At the ωB97X-D3(BJ) level, the gas-phase protolysis Ni(EtCp)2 + HCOOH → Ni(EtCp)(HCOO) + EtCpH (EtCpH: 1-ethylcyclopentadiene) shows a bond length r(Ni–C) (reactant 1, reacting bond) of 2.18 Å, a first-reactant Mayer bond order for the Ni–C bond that undergoes reaction of 1.85, a Hirshfeld charge of Ni in the first reactant of 0.22 e, a second reactant's reacting H–O bond length of 0.97 Å and a Mayer bond order of the second reactant's reacting hydrogen–oxygen bond of 0.95.